Ca2PtP(010) slab (Amm2), 4.3 Å thin film; r2SCAN+SOC (remark: doubtful: it includes the strain energy of another functional's geometry); surface energy 0.84 J/m²
YSb4Te7 (P-3m1), Pb substituting for Sb (3-fold site), 1 in 12; r2SCAN+D3(BJ); density of states within about 0.4 eV of the Fermi level 0.342 states/eV per atom
B2 RhIn, Ta atom occupying a Rh lattice site (TaRh), substituted fraction x = 1/16; r2SCAN+SOC (remark: doubtful: it includes the strain energy of another functional's geometry); substitution energy 2.59 eV
Co3C2Se2O10 (C2/m), neutral Co on the Se site (CoSe), 34-atom host supercell, chemical potentials taken from the elemental phases; r2SCAN+rVV10; defect formation energy 1.20 eV
Mg2CoCu3O6 (Pm); HSE06 (remark: doubtful: it includes the strain energy of another functional's geometry); energy of formation -1.48 eV per atom
TaIrSi(001) slab (Pnma), 14.5 Å thin film; LDA; density of states within about 0.2 eV of the Fermi level 0.620 states/eV per atom
NaBiZr2O6 (R3), Sn atom occupying a Bi lattice site (SnBi), substituted fraction x = 1/4; PET-OMat-S (machine-learned potential); substitution energy 0.35 eV
TaNb4Si3 (I4/mcm); HSE06; density of states within about 0.4 eV of the Fermi level 0.407 states/eV per atom